Relaxed structures from a DFT study of the aqueous cleavage of the Ga-O bond of Ga(OH)2(H2O)-OGa(OH)2(H2O) (a cluster model of Ga2O3) by oxalic acid; 3 further explicit waters

They can include metastable forms and fragments. Learned potentials proposed many of the starting structures.

An intermediate (2 C, 2 Ga, 16 H and 14 O atoms, singlet), relaxed in B3LYP-D4 in a continuum of water:
34
pbc="F F F"
O -0.541 2.938 -2.52
Ga -0.263 1.283 -1.771
O -1.76 0.453 2.476
O 1.534 0.818 -2.005
O -0.444 1.291 0.107
Ga -0.634 -0.34 1.188
O 2.851 0.988 0.382
O -2.196 -0.985 -0.002
O -1.979 2.964 1.639
O 2.042 -3.778 -2.017
C 1.73 -2.637 -1.723
O 2.053 -1.613 -2.464
C 0.914 -2.375 -0.421
O 0.507 -1.184 -0.255
O 0.729 -3.342 0.334
O 1.153 0.005 2.121
O -1.421 -0.075 -2.317
O -0.667 -2.149 2.176
H -1.485 3.143 -2.598
H -1.957 2.098 2.136
H -2.026 -0.674 -0.954
H 1.766 -0.663 -2.162
H 3.64 0.43 0.299
H -3.043 -0.596 0.27
H -1.568 -2.495 2.287
H -1.445 3.577 2.166
H 1.96 1.297 -2.733
H 1.833 0.395 1.48
H 1.078 0.628 2.862
H -2.087 0.244 -2.944
H -1.548 0.174 3.378
H 2.406 0.941 -0.503
H -0.956 2.039 0.497
H -0.176 -2.799 1.59

The products' complex (2 C, 2 Ga, 16 H and 14 O atoms, singlet), relaxed in B3LYP-D4 in a continuum of water:
34
pbc="F F F"
O 1.473 -1.483 -2.455
Ga 0.078 -2.585 -1.875
O 0.21 -4.263 -2.618
O 0.075 -2.598 0.012
O -1.378 -1.536 -2.391
Ga 0.031 1.251 -0.057
O -1.597 0.257 -0.548
O 0.78 0.212 3.396
O -0.906 1.555 1.776
O -0.73 2.954 -0.715
C 0.01 3.99 -0.511
O -0.265 5.139 -0.843
C 1.354 3.68 0.231
O 2.142 4.588 0.488
O 1.52 2.437 0.521
O 0.907 0.909 -1.822
O -2.144 -1.64 1.235
O 1.013 -0.287 0.723
H 0.67 -1.212 0.476
H -0.417 -4.882 -2.216
H 0.462 -0.457 4.023
H -1.351 -2.115 0.875
H 2.339 -1.743 -2.105
H 1.491 0.686 3.856
H -1.066 2.49 1.982
H 0.564 -3.346 0.387
H -2.209 -2.034 -2.418
H -1.51 -0.386 -1.337
H 1.158 -0.063 -2.076
H 0.425 1.286 -2.576
H -1.898 -0.337 0.2
H -1.906 -1.402 2.144
H 1.061 -0.247 1.709
H -0.384 1.18 2.531

The reactants' complex (2 C, 2 Ga, 16 H and 14 O atoms, singlet), relaxed in B3LYP-D4 in a continuum of water:
34
pbc="F F F"
O 0.393 -2.775 -0.56
Ga 0.814 -1.039 0.376
O 2.549 1.81 -1.463
O -0.631 -1.584 1.702
O -0.385 -0.078 -0.776
Ga -2.198 -0.595 -1.046
O 2.125 -2.158 1.501
O -2.865 -0.788 0.687
O 1.238 0.585 1.454
O 0.008 2.478 -0.882
C -0.405 3.252 0.044
O -0.08 4.445 0.191
C -1.394 2.638 1.059
O -0.906 1.825 1.909
O -2.591 2.982 0.993
O -3.143 0.556 -2.102
O 2.363 -0.699 -0.848
O -1.948 -2.378 -1.561
H 1.045 -2.997 -1.245
H 1.644 2.177 -1.288
H -0.478 -1.217 2.588
H -1.563 -1.269 1.413
H 1.71 -2.821 2.08
H -3.114 0.065 1.075
H 1.688 0.426 2.299
H 0.383 1.147 1.66
H -0.247 0.923 -0.791
H 2.717 1.973 -2.404
H 2.761 -1.674 2.057
H -2.678 0.741 -2.932
H 2.467 0.28 -1.115
H 3.229 -1 -0.527
H -1.987 -2.504 -2.521
H -0.52 -2.726 -1.028

The reactants' complex (2 C, 2 Ga, 16 H and 14 O atoms, singlet), relaxed in B3LYP-D4 in a continuum of water:
34
pbc="F F F"
O 1.026 -2.329 -1.268
Ga 1.32 -0.601 -0.551
O 2.558 -0.13 -2.153
O 0.456 -1.011 1.193
O -0.271 0.077 -1.499
Ga -2.081 -0.396 -1.037
O -1.538 -2.366 -1.464
O -2.135 -0.864 0.768
O 1.672 1.326 0.006
O -0.527 2.235 1.058
C -0.837 1.834 2.232
O -1.99 1.547 2.607
C 0.326 1.674 3.233
O 1.021 0.618 3.122
O 0.491 2.58 4.077
O -3.483 -0.351 -2.226
O 3.105 -1.122 0.378
O -2.358 1.645 -0.71
H 1.393 -3.022 -0.7
H 2.539 0.8 -2.434
H 0.683 -0.369 1.95
H -0.552 -1.014 1.114
H -0.518 -2.463 -1.409
H -2.365 -0.1 1.326
H 2.404 1.433 0.636
H 0.855 1.74 0.444
H -0.191 1.013 -1.736
H 2.37 -0.659 -2.948
H -1.792 -2.657 -2.354
H -3.686 -1.228 -2.583
H 3.908 -0.731 -0.005
H 3.149 -0.949 1.335
H -3.246 1.879 -0.397
H -1.706 1.962 -0.003

The reactants' complex (2 C, 2 Ga, 16 H and 14 O atoms, singlet), relaxed in B3LYP-D4 in a continuum of water:
34
pbc="F F F"
O 0.385 -2.747 -0.726
Ga 0.745 -1.077 0.349
O 2.821 1.794 -0.982
O -0.909 -1.465 1.434
O -0.198 0.001 -0.936
Ga -1.995 -0.377 -1.445
O 1.801 -2.328 1.595
O -1.743 -2.131 -2.021
O 1.153 0.384 1.647
O -0.172 4.399 0.486
C -0.364 3.203 0.195
O 0.23 2.557 -0.731
C -1.402 2.413 1.019
O -0.957 1.748 2.005
O -2.602 2.467 0.667
O -2.611 0.751 -2.746
O 2.481 -0.754 -0.607
O -2.901 -0.424 0.192
H 1.098 -2.973 -1.345
H 1.925 2.199 -0.86
H -1.769 -1.059 1.036
H -1.079 -2.41 1.576
H 1.47 -3.241 1.654
H -2.519 -2.697 -1.891
H 0.34 0.993 1.823
H 1.875 0.967 1.358
H -0.027 0.993 -0.852
H 3.389 2.211 -0.315
H 1.896 -2.01 2.51
H -2.795 1.632 -2.385
H 2.666 0.237 -0.759
H 3.264 -1.125 -0.167
H -3.03 0.492 0.509
H -0.468 -2.625 -1.286
